First-principles data

We ran r2SCAN+rVV10 on P21/c ZrO2 with 3.12% of the cations replaced by Lu and 3.12% by Nb (fully relaxed, single Zr30LuNbO64 SQS) and found that its unit-cell angle β is 99.1 degrees and its cell volume normalized per cation site is 35.00 Å^3.

We ran r2SCAN+rVV10 on silicon-doped monoclinic Hf0.5Zr0.5O2, S.G. P21/c, 6.25% cation-site doping, 3.12% of O sites vacant and uncompensated (fully relaxed, single Hf15Zr15Si2O62 SQS) and found that its unit-cell angle β is 99.5 degrees and its cell volume normalized per cation site is 34.34 Å^3.

We ran r2SCAN+rVV10 on baddeleyite-type (P21/c) Hf0.5Zr0.5O2 with 12.5% P substitution and 3.12% charge-compensating vacancies, both as a share of cation sites (fully relaxed, single Zr14Hf13P4O64 SQS) and found that its unit-cell angle β is 97.1 degrees and its cell volume normalized per cation site is 34.31 Å^3.

We ran r2SCAN+rVV10 on P21/c-phase HfO2 with 3.12% of the cation sites taken by Sc and 1.56% of the anion sites taken by H (fully relaxed, single Hf31ScO63H SQS) and found that its unit-cell angle β is 99.4 degrees and its cell volume normalized per cation site is 34.23 Å^3.